Simulation summary

Task: estimate the r2SCAN+rVV10 result for InGa<sub>2</sub>I<sub>3</sub> (I4/mmm).
Answer: mean Bader charge (In) 0.61 e, mean Bader charge (Ga) 0.56 e and mean Bader charge (I) -0.58 e

Task: estimate the r2SCAN result for La<sub>5</sub>Al<sub>4</sub> (C2/m).
Answer: mean Bader charge (La) 0.90 e and mean Bader charge (Al) -1.13 e

Q: What does r2SCAN+U+rVV10 give for CsTlMoCl<sub>6</sub> (P312)?
A: The mean Bader charge (Cs) is 0.90 e, the mean Bader charge (Tl) is 0.78 e, the mean Bader charge (Mo) is 2.01 e and the mean Bader charge (Cl) is -0.61 e.

Task: estimate the r2SCAN+U result for NiTaO<sub>4</sub> (I4<sub>1</sub>md).
Answer: mean Bader charge (Ni) 1.51 e, mean Bader charge (Ta) 3.05 e and mean Bader charge (O) -1.14 e

Task: estimate the r2SCAN+U result for YMn3(BO3)4 (R3).
Answer: mean Bader charge (Y) 2.32 e, mean Bader charge (Mn) 1.92 e, mean Bader charge (B) 2.42 e and mean Bader charge (O) -1.48 e

Task: estimate the r2SCAN result for Pt<sub>2</sub>RhSb (P4/mmm).
Answer: mean Bader charge (Pt) -0.43 e, mean Bader charge (Rh) -0.11 e and mean Bader charge (Sb) 0.97 e

Task: estimate the r2SCAN+rVV10 result for GeSe (R-3m).
Answer: mean Bader charge (Ge) 0.57 e and mean Bader charge (Se) -0.57 e

Task: estimate the r2SCAN result for CuGe<sub>3</sub>P<sub>4</sub> (Pmn2<sub>1</sub>).
Answer: mean Bader charge (Cu) 0.29 e, mean Bader charge (Ge) 0.69 e and mean Bader charge (P) -0.59 e

Task: estimate the r2SCAN result for ScGaSi (C2/m).
Answer: mean Bader charge (Sc) 1.43 e, mean Bader charge (Ga) -0.45 e and mean Bader charge (Si) -0.98 e

Q: What does r2SCAN give for Ag<sub>3</sub>Zn<sub>4</sub> (P6<sub>3</sub>/m)?
A: The mean Bader charge (Ag) is -0.25 e and the mean Bader charge (Zn) is 0.19 e.

Q: What does r2SCAN+rVV10 give for Ba<sub>4</sub>PSe<sub>2</sub>Br (P2/m)?
A: The mean Bader charge (Ba) is 1.41 e, the mean Bader charge (P) is -1.91 e, the mean Bader charge (Se) is -1.44 e and the mean Bader charge (Br) is -0.83 e.

Q: What does r2SCAN give for BaTeF<sub>6</sub> (P2<sub>1</sub>/c)?
A: The mean Bader charge (Ba) is 1.76 e, the mean Bader charge (Te) is 2.79 e and the mean Bader charge (F) is -0.76 e.

Q: What does r2SCAN give for ScMg<sub>3</sub>In<sub>4</sub> (I4/mmm)?
A: The mean Bader charge (Sc) is 1.32 e, the mean Bader charge (Mg) is 1.44 e and the mean Bader charge (In) is -1.41 e.

Q: What does r2SCAN give for Mg3Ag2In3 (R32)?
A: The mean Bader charge (Mg) is 1.52 e, the mean Bader charge (Ag) is -1.07 e and the mean Bader charge (In) is -0.80 e.

Q: What does r2SCAN give for Ca<sub>3</sub>Ni<sub>4</sub>Ge<sub>4</sub> (Immm)?
A: The mean Bader charge (Ca) is 1.41 e, the mean Bader charge (Ni) is -0.46 e and the mean Bader charge (Ge) is -0.59 e.

Q: What does r2SCAN give for Th<sub>2</sub>PON (P3m1)?
A: The mean Bader charge (Th) is 2.41 e, the mean Bader charge (P) is -1.68 e, the mean Bader charge (O) is -1.39 e and the mean Bader charge (N) is -1.76 e.

Q: What does r2SCAN give for MnGa2AlSe6 (C2/c)?
A: The mean Bader charge (Mn) is 1.20 e, the mean Bader charge (Ga) is 1.10 e, the mean Bader charge (Al) is 2.23 e and the mean Bader charge (Se) is -0.94 e.

Task: estimate the r2SCAN+rVV10 result for AgVTe4 (C2/m).
Answer: mean Bader charge (Ag) 0.12 e, mean Bader charge (V) 1.15 e and mean Bader charge (Te) -0.32 e

Task: estimate the r2SCAN+rVV10 result for C<sub>14</sub>H<sub>12</sub>CuN<sub>8</sub>S<sub>2</sub> (C2/c).
Answer: mean Bader charge (Cu) 1.20 e, mean Bader charge (C) 0.42 e, mean Bader charge (N) -1.08 e, mean Bader charge (H) 0.10 e and mean Bader charge (S) 0.20 e

Q: What does r2SCAN give for BaCuP2 (P2/m)?
A: The mean Bader charge (Ba) is 1.36 e, the mean Bader charge (Cu) is 0.08 e and the mean Bader charge (P) is -0.72 e.

Task: estimate the r2SCAN result for SmPtF<sub>7</sub> (P2<sub>1</sub>/c).
Answer: mean Bader charge (Sm) 2.45 e, mean Bader charge (Pt) 2.10 e and mean Bader charge (F) -0.65 e

Q: What does r2SCAN+U give for Ca<sub>2</sub>FeIrO<sub>6</sub> (C2/m)?
A: The mean Bader charge (Ca) is 1.62 e, the mean Bader charge (Fe) is 1.91 e, the mean Bader charge (Ir) is 2.04 e and the mean Bader charge (O) is -1.20 e.

Q: What does r2SCAN+rVV10 give for K2CeScS4 (P2/m)?
A: The mean Bader charge (K) is 0.80 e, the mean Bader charge (Ce) is 1.86 e, the mean Bader charge (Sc) is 1.90 e and the mean Bader charge (S) is -1.34 e.

Task: estimate the r2SCAN result for MnTi3Se6 (R-3).
Answer: mean Bader charge (Mn) 1.15 e, mean Bader charge (Ti) 1.65 e and mean Bader charge (Se) -1.02 e

Q: What does r2SCAN give for Pd<sub>4</sub>Zn<sub>5</sub>Al (C2/m)?
A: The mean Bader charge (Pd) is -0.83 e, the mean Bader charge (Zn) is 0.32 e and the mean Bader charge (Al) is 1.73 e.

Q: What does r2SCAN+rVV10 give for Sr<sub>4</sub>PtI<sub>4</sub> (C2/m)?
A: The mean Bader charge (Sr) is 1.42 e, the mean Bader charge (Pt) is -2.34 e and the mean Bader charge (I) is -0.83 e.

Q: What does r2SCAN give for Na<sub>2</sub>Cd<sub>3</sub>(P<sub>2</sub>O<sub>7</sub>)<sub>2</sub> (P-1)?
A: The mean Bader charge (Na) is 0.90 e, the mean Bader charge (Cd) is 1.45 e, the mean Bader charge (P) is 3.87 e and the mean Bader charge (O) is -1.54 e.

Q: What does r2SCAN give for LaRuPO (P4/nmm)?
A: The mean Bader charge (La) is 2.01 e, the mean Bader charge (Ru) is -0.12 e, the mean Bader charge (P) is -0.55 e and the mean Bader charge (O) is -1.34 e.

Task: estimate the r2SCAN result for Mg3Pd2Sn (P4/mmm).
Answer: mean Bader charge (Mg) 1.56 e, mean Bader charge (Pd) -1.83 e and mean Bader charge (Sn) -1.00 e

Q: What does r2SCAN give for MnInAlS<sub>4</sub> (Imma)?
A: The mean Bader charge (Mn) is 1.31 e, the mean Bader charge (In) is 1.48 e, the mean Bader charge (Al) is 2.33 e and the mean Bader charge (S) is -1.28 e.

Task: estimate the r2SCAN result for Sc<sub>3</sub>Au<sub>2</sub>Ga (P4/mmm).
Answer: mean Bader charge (Sc) 1.58 e, mean Bader charge (Au) -1.69 e and mean Bader charge (Ga) -1.35 e

Task: estimate the r2SCAN result for Pt<sub>12</sub>ZnIn<sub>3</sub> (P4/mmm).
Answer: mean Bader charge (Pt) -0.36 e, mean Bader charge (Zn) 0.81 e and mean Bader charge (In) 1.15 e